Calculated properties

- Si-H bond cleavage in Si(SiH₃)₃-H (Si cluster model) by aqueous F⁻, no further explicit solvent waters, etchant at 1 M, associative pathway: PBE0-D3(BJ)/SMD//B3LYP-D4 (remark: this method missed its lab check; the vibrations don't confirm a saddle; with so few waters the separated reactants lie too high, so the etchant seems too reactive) activation free energy from the separated reactants to the first transition state (Si–F bond formation) at 25 °C 14.0 kJ mol⁻¹
- NH₃-mediated water attack that cleaves the Si–O bond of Si(CH₃)₂(OH)-OSi(OH)₃ (a molecular model of a low-κ organosilicate) in aqueous solution, 3 additional explicit H₂O, etchant at 1 mol L⁻¹, associative reaction path: ωB97M-V/SMD//B3LYP-D4 (remark: this method missed its lab check; in ωB97M-V/SMD it lies below a neighboring minimum, so is no barrier from that side) free energy of TS1 (Si–O formation with H transfer) relative to the isolated reactants at 25 °C 68.4 kJ mol⁻¹
- the aqueous cleavage of the Si-O bond of Si(OSiH3)F2-OSiH3 (a cluster model of SiO2) by acid hydrolysis with H3O⁺, no further explicit waters, etchant at 1 mol/L, associative path: r²SCAN-D4/SMD//B3LYP-D4 (remark: this method missed its lab check; with so few waters the separated reactants lie too high, so the etchant seems too reactive) free energy of TS1 (Si–O formation with H transfer) relative to the isolated reactants at 25 °C 105.9 kJ mol⁻¹, ΔG of the adduct intermediate with respect to the separate reactants at 25 °C 71.3 kJ mol⁻¹, ΔG‡ of the second TS (Si–O scission with H transfer, 25 °C) measured from the separated reactants 99.1 kJ mol⁻¹, ΔG(separated reactants → product complex) at 25 °C 49.1 kJ mol⁻¹
- the aqueous oxidation of the Si-Si bond of Si(SiH3)2F-SiH3 (a cluster model of silicon) by H2O2 with NH3, 3 further explicit waters, etchant at 1 mol/L, its parts already together, multistep oxidation: ωB97M-V/C-PCM//B3LYP-D4 (remark: this method missed its lab check; in ωB97M-V/SMD it lies below a neighboring minimum, so is no barrier from that side) free energy of TS1 (Si–O formation with H transfer) relative to the isolated reactants at 25 °C 27.5 kJ mol⁻¹
- solution-phase Si-Si bond oxidation of Si(SiH₃)F₂-SiH₃ (Si cluster model, oxidizer: H₂O₂, solvent: water), 2 additional explicit water molecules, 1 M etchant, stepwise oxidation: PBE0-D3(BJ)/SMD//B3LYP-D4 (remark: this method missed its lab check; in ωB97M-V/SMD it lies below a neighboring minimum, so is no barrier from that side) free energy of TS1 (Si–O formation with H transfer) relative to the isolated reactants at 25 °C 37.4 kJ mol⁻¹
- aq. HO₂⁻ oxidation of Si(SiH₃)F₂-SiH₃ (Si-Si bond, Si cluster model), 6 additional explicit water molecules, 1 M etchant, stepwise oxidation: ωB97M-V/C-PCM//B3LYP-D4 (remark: this method missed its lab check; no saddle was found, so a constrained structure stands in for it) activation free energy from the separated reactants to the first transition state (Si–O bond formation) at 25 °C 18.2 kJ mol⁻¹
- aqueous cleavage of the Si-N bond of Si(OSiH3)2(NH2)-NHSiH3 (a cluster model of silicon oxynitride) by HO2⁻ (keeping its O-O bond), 3 additional explicit H₂O, etchant at 1 mol L⁻¹, associative reaction path: ωB97M-V/SMD//B3LYP-D4 (remark: this method missed its lab check; the vibrations don't confirm a saddle) activation free energy from the separated reactants to the first transition state (Si–O bond formation) at 25 °C 33.9 kJ mol⁻¹
- reaction of the F⁻ anion with SiF₃–Ge(SiH₃)₃ (model compound for SiGe) that cleaves the Si–Ge linkage in water, 3 additional explicit H₂O, etchant at 1 mol L⁻¹, associative reaction path: LC-ωPBE-D3(BJ)/SMD//B3LYP-D4 (remark: this method missed its lab check; no saddle was found, so a constrained structure stands in for it) activation free energy from the separated reactants to the first transition state (Si–F bond formation) at 25 °C 31.3 kJ mol⁻¹
- the aqueous cleavage of the Nb-N bond of NbO(OH)2-NHNbO(OH)2 (a cluster model of the oxidised surface of a nitride of Nb) by H2O2 (keeping its O-O bond), 3 further explicit waters, etchant at 1 mol/L, a path on which the metal first binds the new group: r²SCAN-D4/SMD//B3LYP-D4 (remark: this method missed its lab check; in ωB97M-V/SMD it lies below a neighboring minimum, so is no barrier from that side; includes the metal's uptake of water; the metal may hold too few waters; forms with a further bridge, which can be much lower, were left out) activation free energy from the separated reactants to the first transition state (Nb–O bond formation) at 25 °C -66.4 kJ mol⁻¹
- aqueous SiH₂(OH)-Ge(SiH₃)₃ + HF₂⁻ reaction (Si–Ge cleavage, SiGe cluster model), 3 additional explicit H₂O, etchant at 1 mol L⁻¹, associative reaction path: PBE0-D3(BJ)/SMD//B3LYP-D4 (remark: this method missed its lab check; no saddle was found, so a constrained structure stands in for it) activation free energy from the separated reactants to the first transition state (Si–F bond formation) at 25 °C 45.2 kJ mol⁻¹
- reaction of the F⁻ anion with TaO(OH)₂–OTaO(OH)₂ (model compound for Ta₂O₅) that cleaves the Ta–O linkage in water, 1 more explicit water molecule(s), etchant 1 M, mechanism in which the metal first takes up the new group: r²SCAN-D4/SMD//B3LYP-D4 (remark: this method missed its lab check; in ωB97M-V/SMD it lies below a neighboring minimum, so is no barrier from that side; includes the metal's uptake of water; the metal may hold too few waters; with so few waters the separated reactants lie too high, so the etchant seems too reactive; forms with a further bridge, which can be much lower, were left out) activation free energy from the separated reactants to the first transition state (Ta–F bond formation) at 25 °C -52.6 kJ mol⁻¹
- aqueous cleavage of the Si-O bond of Si(CH3)2-O in the ring Si(CH3)2O(SiH2O) (a cluster model of a low-k organosilicate) by water (helped by H3PO4), 3 additional explicit H₂O, etchant at 1 mol L⁻¹, associative reaction path: ωB97M-V/SMD//B3LYP-D4 (remark: this method missed its lab check; in ωB97M-V/SMD it lies below a neighboring minimum, so is no barrier from that side) activation free energy from the separated reactants to the first transition state (Si–O bond formation) at 25 °C 34.8 kJ mol⁻¹
- aqueous Si–C hydrolysis by H2O in SiC or SiCO modeled as a Si(OH)₃-CH₂Si(OH)₃ cluster, pure water, 3 explicit water molecules added, via the associative pathway: PBE0-D3(BJ)/SMD//B3LYP-D4 (remark: this method missed its lab check; in ωB97M-V/SMD it lies below a neighboring minimum, so is no barrier from that side) Gibbs energy change at 25 °C on going from the separated reactants to transition state 1 (Si-O formation accompanied by 2 H transfers) 86.1 kJ mol⁻¹
- Si-Br cleavage in Si(SiH₃)₃-Br by F⁻ (halogen-etched Si cluster model, aqueous), 2 additional explicit H₂O, etchant at 1 mol L⁻¹, associative reaction path: r²SCAN-D4/SMD//B3LYP-D4 (remark: this method missed its lab check; no saddle was found, so a constrained structure stands in for it; in ωB97M-V/SMD it lies below a neighboring minimum, so is no barrier from that side) activation free energy from the separated reactants to the first transition state (Si–F bond formation) at 25 °C 24.2 kJ mol⁻¹
- aqueous scission of the silicon–nitrogen bond in Si(CH₃)₂(NH₂)-NHSiH₃ (a molecular model for SiCN) by H₃PO₄ in the presence of H₃O⁺, associative mechanism, 3 additional explicit waters, preformed etchant complex at 1 mol/L: PBE0-D3(BJ)/SMD//B3LYP-D4 (remark: this method missed its lab check; the vibrations don't confirm a saddle) activation free energy from the separated reactants to the first transition state (Si–O bond formation) at 25 °C -15.9 kJ mol⁻¹
- aqueous Sc(OH)₂(H₂O)-NHSc(OH)₂(H₂O) + HF reaction (Sc–N cleavage, ScN cluster model), 3 additional explicit waters, etchant concentration 1 mol/L, via initial coordination of the entering group to the metal: PBE0-D3(BJ)/SMD//B3LYP-D4 (remark: this method missed its lab check; includes the metal's uptake of water; the metal may hold too few waters; forms with a further bridge, which can be much lower, were left out) activation free energy from the separated reactants to the first transition state (Sc–F bond formation) at 25 °C -41.5 kJ mol⁻¹, ΔG‡ of the second TS (Sc–N scission with H transfer, 25 °C) measured from the separated reactants -49.1 kJ mol⁻¹, ΔG(separated reactants → product complex) at 25 °C -157.6 kJ mol⁻¹